First-principles data

Compound & System & Functional & Remark & Result \\
\hline
subsurface interstitial B under the Rh(111) surface & 1.8 B atoms/nm², most stable site 2.15 to 4.3 Å deep & RPBE on rescaled rev-vdW-DF2 geometries & the same calculation in rev-vdW-DF2 missed its lab check on pure metals & absorption energy (B taken from gaseous BH3 minus 3/2 H2, negative if exothermic) -1.08 eV; energy relative to B on the surface -0.03 eV \\
subsurface interstitial C under the Ru(10-10) surface & 1.4 C atoms/nm², most stable site 2.15 to 4.3 Å deep & RPBE on rescaled rev-vdW-DF2 geometries & the same calculation in rev-vdW-DF2 missed its lab check on pure metals & absorption energy (C taken from gaseous CH4 minus 2 H2, negative if exothermic) 3.01 eV; energy relative to C on the surface 1.23 eV \\
subsurface hydrogen occupying an interstitial position in Ir(100) & most stable subsurface site within 2.15 Å of the surface, 1.7 H per nm² & r²SCAN+rVV10 on rescaled rev-vdW-DF2 geometries & the same calculation in rev-vdW-DF2 missed its lab check on pure metals; the real surface reconstructs, unlike this one & absorption energy (H taken from gaseous ½ H2, negative if exothermic) 1.08 eV \\
interstitial fluorine just below the Al/Ni-terminated (110) surface of NiAl & 1.4 F/nm², most stable site at a depth of 2.15–4.3 Å & RPBE on rescaled rev-vdW-DF2 geometries & the same calculation in rev-vdW-DF2 missed its lab check on pure metals & absorption energy (F taken from gaseous HF minus ½ H2, negative if exothermic) 2.83 eV \\
interstitial P in the subsurface of Al-terminated RuAl(100) & 1.4 P/nm², most stable site at a depth of 2.15–4.3 Å & r²SCAN+rVV10 on rescaled rev-vdW-DF2 geometries & the same calculation in rev-vdW-DF2 missed its lab check on pure metals; metastable, as a structure with a displaced host atom lies over 1 eV lower & absorption energy (P taken from gaseous PH3 minus 3/2 H2, negative if exothermic) 2.86 eV; energy relative to P on the surface 4.24 eV \\
interstitial C in the subsurface of Si-terminated NbSi$_{2}$(10-12) & 1.0 C/nm², most stable site at a depth of 2.15–4.3 Å & BEEF-vdW on rescaled rev-vdW-DF2 geometries & the same calculation in rev-vdW-DF2 missed its lab check on pure metals & absorption energy (C taken from gaseous CH4 minus 2 H2, negative if exothermic) 3.58 eV; energy relative to C on the surface 1.69 eV \\
Si-terminated tetragonal MoSi$_{2}$(112) with subsurface interstitial F & most stable subsurface site within 2.15 Å of the surface, 1.2 F per nm² & rev-vdW-DF2 & this method missed its lab check on pure metals; a host atom moved far off its site & absorption energy (F taken from gaseous HF minus ½ H2, negative if exothermic) 2.12 eV; energy relative to F on the surface 3.88 eV \\
subsurface interstitial B under the ferromagnetic Co(0001) surface & 2.1 B/nm², most stable site at a depth of 2.15–4.3 Å & rev-vdW-DF2 & this method missed its lab check on pure metals & absorption energy (B taken from gaseous BH3 minus 3/2 H2, negative if exothermic) -0.36 eV; energy relative to B on the surface 0.08 eV \\
interstitial C in the subsurface of Si-terminated PtSi(011) & axes b < a < c, 1.3 C atoms/nm², most stable site 2.37 to 4.73 Å deep & rev-vdW-DF2 & this method missed its lab check on pure metals & absorption energy (C taken from gaseous CH4 minus 2 H2, negative if exothermic) 4.24 eV; energy relative to C on the surface 0.88 eV \\
subsurface interstitial Cl under the Ni/Si-terminated NiSi(010) surface & axes b < a < c, 1.7 Cl atoms/nm², most stable site 2.15 to 4.3 Å deep & BEEF-vdW on rescaled rev-vdW-DF2 geometries & the same calculation in rev-vdW-DF2 missed its lab check on pure metals; a host atom moved far off its site; metastable, as a structure with a displaced host atom lies over 1 eV lower & absorption energy (Cl taken from gaseous HCl minus ½ H2, negative if exothermic) 5.61 eV; energy relative to Cl on the surface 6.87 eV \\
subsurface interstitial O under the Ru/Si-terminated CsCl-type RuSi(110) surface & most stable subsurface site within 2.15 Å of the surface, 1.4 O per nm² & rev-vdW-DF2 & this method missed its lab check on pure metals & absorption energy (O taken from gaseous H2O minus H2, negative if exothermic) 2.95 eV; energy relative to O on the surface 3.18 eV \\
N at a subsurface interstitial site of Al-terminated θ-CuAl$_{2}$(001) & most stable subsurface site within 2.15 Å of the surface, 1.4 N per nm² & RPBE on rescaled rev-vdW-DF2 geometries & the same calculation in rev-vdW-DF2 missed its lab check on pure metals & absorption energy (N taken from gaseous NH3 minus 3/2 H2, negative if exothermic) 0.74 eV; energy relative to N on the surface 0.92 eV \\
subsurface nitrogen occupying an interstitial position in Mo(110) & 1.8 N/nm², most stable site at a depth of 2.15–4.3 Å & r²SCAN+rVV10 on rescaled rev-vdW-DF2 geometries & the same calculation in rev-vdW-DF2 missed its lab check on pure metals & absorption energy (N taken from gaseous NH3 minus 3/2 H2, negative if exothermic) 1.28 eV; energy relative to N on the surface 2.25 eV \\
subsurface interstitial B under the Al(111) surface & 2.0 B atoms/nm², most stable site 2.15 to 4.3 Å deep & RPBE on rescaled rev-vdW-DF2 geometries & the same calculation in rev-vdW-DF2 missed its lab check on pure metals & absorption energy (B taken from gaseous BH3 minus 3/2 H2, negative if exothermic) 0.33 eV \\
subsurface carbon occupying an interstitial position in Pd(100) & 1.6 C/nm², most stable site at a depth of 2.15–4.3 Å & RPBE on rescaled rev-vdW-DF2 geometries & the same calculation in rev-vdW-DF2 missed its lab check on pure metals & absorption energy (C taken from gaseous CH4 minus 2 H2, negative if exothermic) 1.78 eV; energy relative to C on the surface 0.61 eV \\
interstitial boron just below the Co/Si-terminated (100) surface of CoSi & 1.3 B/nm², most stable site at a depth of 2.15–4.3 Å & rev-vdW-DF2 & this method missed its lab check on pure metals; the clean slab may be magnetic; metastable, as a structure with a displaced host atom lies lower & absorption energy (B taken from gaseous BH3 minus 3/2 H2, negative if exothermic) 1.14 eV \\
interstitial silicon just below the Al/Sc-terminated (111) surface of Al$_{3}$Sc & 1.1 Si/nm², most stable site at a depth of 2.15–4.3 Å & BEEF-vdW on rescaled rev-vdW-DF2 geometries & the same calculation in rev-vdW-DF2 missed its lab check on pure metals; a host atom moved far off its site; metastable, as a structure with a displaced host atom lies over 1 eV lower & absorption energy (Si taken from solid Si, negative if exothermic) 2.05 eV; energy relative to Si on the surface 2.34 eV \\
hydrogen interstitial in the subsurface region of C54-TiSi$_{2}$(111) (Si-terminated) & axes a < b < c, 1.5 H atoms/nm², most stable site up to 2.15 Å deep & RPBE on rescaled rev-vdW-DF2 geometries & the same calculation in rev-vdW-DF2 missed its lab check on pure metals; the clean surface is partly reconstructed & absorption energy (H taken from gaseous ½ H2, negative if exothermic) 0.62 eV; energy relative to H on the surface 0.77 eV \\
subsurface oxygen occupying an interstitial position in Cu(100) & most stable subsurface site within 2.15 Å of the surface, 1.7 O per nm² & RPBE on rescaled rev-vdW-DF2 geometries & the same calculation in rev-vdW-DF2 missed its lab check on pure metals & absorption energy (O taken from gaseous H2O minus H2, negative if exothermic) 3.00 eV; energy relative to O on the surface 2.33 eV \\
interstitial N in the subsurface of Al-terminated Al$_{3}$Ta(110) & 1.4 N/nm², most stable site at a depth of 2.15–4.3 Å & BEEF-vdW on rescaled rev-vdW-DF2 geometries & the same calculation in rev-vdW-DF2 missed its lab check on pure metals & absorption energy (N taken from gaseous NH3 minus 3/2 H2, negative if exothermic) 1.45 eV; energy relative to N on the surface 1.37 eV \\
interstitial O in the subsurface of Si-terminated Mo$_{3}$Si(110) & most stable subsurface site within 2.15 Å of the surface, 1.5 O per nm² & BEEF-vdW on rescaled rev-vdW-DF2 geometries & the same calculation in rev-vdW-DF2 missed its lab check on pure metals & absorption energy (O taken from gaseous H2O minus H2, negative if exothermic) 2.46 eV; energy relative to O on the surface 3.00 eV \\
interstitial P in the subsurface of Si-terminated CoSi$_{2}$(111) & most stable subsurface site within 2.58 Å of the surface, 2.0 P per nm² & BEEF-vdW on rescaled rev-vdW-DF2 geometries & the same calculation in rev-vdW-DF2 missed its lab check on pure metals; the thin clean slab is slightly more stable with its upper planes slid; metastable, as a structure with a displaced host atom lies over 1 eV lower & absorption energy (P taken from gaseous PH3 minus 3/2 H2, negative if exothermic) 2.49 eV; energy relative to P on the surface 3.03 eV \\
interstitial hydrogen just below the Al/Ir-terminated (110) surface of IrAl & 2.0 H/nm², most stable site at a depth of 2.15–4.3 Å & BEEF-vdW on rescaled rev-vdW-DF2 geometries & the same calculation in rev-vdW-DF2 missed its lab check on pure metals & absorption energy (H taken from gaseous ½ H2, negative if exothermic) 1.47 eV; energy relative to H on the surface 1.90 eV \\
Si-terminated tetragonal WSi$_{2}$(112) with subsurface interstitial H & 1.2 H/nm², most stable site at a depth of 2.15–4.3 Å & RPBE on rescaled rev-vdW-DF2 geometries & the same calculation in rev-vdW-DF2 missed its lab check on pure metals & absorption energy (H taken from gaseous ½ H2, negative if exothermic) 1.13 eV; energy relative to H on the surface 1.69 eV \\
interstitial H in the subsurface of Al-terminated Al$_{3}$Ti(110) & most stable subsurface site within 2.15 Å of the surface, 1.4 H per nm² & rev-vdW-DF2 & this method missed its lab check on pure metals & absorption energy (H taken from gaseous ½ H2, negative if exothermic) 0.10 eV; energy relative to H on the surface 0.25 eV \\
subsurface interstitial O under the Al-terminated γ-TiAl(110) surface & indices of the four-atom cell, 1.5 O atoms/nm², most stable site 2.15 to 5 Å deep & r²SCAN+rVV10 on rescaled rev-vdW-DF2 geometries & the same calculation in rev-vdW-DF2 missed its lab check on pure metals; the slab may have a lower magnetic state & absorption energy (O taken from gaseous H2O minus H2, negative if exothermic) -1.19 eV; energy relative to O on the surface 0.87 eV \\
subsurface interstitial H under the ferromagnetic Ni(111) surface & 2.1 H atoms/nm², most stable site 2.15 to 4.3 Å deep & RPBE on rescaled rev-vdW-DF2 geometries & the same calculation in rev-vdW-DF2 missed its lab check on pure metals & absorption energy (H taken from gaseous ½ H2, negative if exothermic) 0.28 eV; energy relative to H on the surface 0.66 eV \\
subsurface silicon occupying an interstitial position in Ta(110) & 1.6 Si/nm², most stable site at a depth of 2.15–4.3 Å & RPBE on rescaled rev-vdW-DF2 geometries & the same calculation in rev-vdW-DF2 missed its lab check on pure metals; metastable, as a structure with a displaced host atom lies over 1 eV lower & absorption energy (Si taken from solid Si, negative if exothermic) 2.26 eV; energy relative to Si on the surface 2.94 eV \\
interstitial hydrogen just below the Al/Rh-terminated (110) surface of RhAl & 1.3 H/nm², most stable site at a depth of 2.15–4.3 Å & BEEF-vdW on rescaled rev-vdW-DF2 geometries & the same calculation in rev-vdW-DF2 missed its lab check on pure metals & absorption energy (H taken from gaseous ½ H2, negative if exothermic) 1.31 eV; energy relative to H on the surface 1.56 eV \\
subsurface interstitial F under the Si-terminated NiSi2(111) surface & 2.0 F atoms/nm², most stable site up to 2.58 Å deep & RPBE on rescaled rev-vdW-DF2 geometries & the same calculation in rev-vdW-DF2 missed its lab check on pure metals & absorption energy (F taken from gaseous HF minus ½ H2, negative if exothermic) 2.51 eV; energy relative to F on the surface 3.84 eV \\
subsurface interstitial P under the Si-terminated MnP-type RhSi(011) surface & axes b < a < c, 1.3 P atoms/nm², most stable site 2.15 to 4.3 Å deep & rev-vdW-DF2 & this method missed its lab check on pure metals; a whole plane shifted sideways, so it may depend on the slab's size; metastable, as a structure with a displaced host atom lies lower & absorption energy (P taken from gaseous PH3 minus 3/2 H2, negative if exothermic) 2.06 eV; energy relative to P on the surface 3.00 eV \\